Calculated properties

ZrTa2SiC4 [No. 156], (11-20)-oriented surface, 8.4 Å film
functional: HSE06
calculated band gap: 0.0 eV

MnV2S6 [No. 12], sheet, 1 layer
functional: HSE06+D3(BJ)
remark: doubtful
calculated band gap: 0.0 eV

RuPdGa2, (110) film, about 9 Å thick
functional: rev-vdW-DF2
calculated band gap: 0.0 eV

Mg2GeSi2O8 [No. 12], (001)-oriented surface, 22.9 Å film
functional: r2SCAN
calculated band gap: 3.2 eV

Pb4SSeTe2 [No. 12], (010)-oriented surface, 6.6 Å film
functional: PBEsol
calculated band gap: 0.0 eV

Cu2PSe4 [No. 121], (101)-oriented surface, 14.5 Å film
functional: HISS
calculated band gap: 0.0 eV

LaFe2AlO6 [No. 44], (100)-oriented surface, 11.1 Å film
functional: HSE03
calculated band gap: 2.0 eV

Au3AgIn5 [No. 119], (100)-oriented surface, 6.9 Å film
functional: HSE06
calculated band gap: 0.0 eV

Rb2WBr6 [No. 225], (111)-oriented surface, 11.9 Å film
functional: r2SCAN+SOC
calculated band gap: 0.0 eV

Mg5ZnGe3O12 [P1]
functional: r2SCAN+D3(BJ)-ATM
calculated band gap: 3.8 eV

SrCa5Se6 [No. 189]
functional: r2SCAN0
calculated band gap: 3.5 eV

AuBiO2 [No. 11]
functional: HISS
calculated band gap: 2.1 eV

Ni2Se3 [No. 167], (0001)-oriented surface, 7.8 Å film
functional: HSE06
calculated band gap: 0.0 eV

Zr6PtPd [No. 139], (100)-oriented surface, 11.7 Å film
functional: r2SCAN
calculated band gap: 0.0 eV

InSe2 [No. 12], sheet, 3 layers
functional: HSE06+D3
calculated band gap: 1.1 eV

YNiAl3 [Pnma], (010) surface, 6.0 Å film
functional: PBEsol
calculated band gap: 0.0 eV

Ca2BiF [No. 129], (100)-oriented surface, 11.6 Å film
functional: HSEsol+SOC
calculated band gap: 0.8 eV

VSn3SSe7 [No. 6]
functional: LDA
calculated band gap: 0.0 eV

TaNb2MoW2 [No. 12]
functional: MS-B86bl
calculated band gap: 0.0 eV

CuClI [No. 2]
functional: MS-PBEl
calculated band gap: 0.0 eV

YGe [No. 141]
functional: PBEsol
calculated band gap: 0.0 eV
observed: YGe (Cmcm): band gap 0 eV (metallic, no gap)

Co2PdPtNi5 [No. 8]
functional: PBEsol
calculated band gap: 0.0 eV

TiSn2S2Se4 [No. 12], sheet, 2 layers
functional: HISS
calculated band gap: 1.0 eV

Y8InSe4 [No. 87], (101)-oriented surface, 7.5 Å film
functional: HISS
calculated band gap: 0.0 eV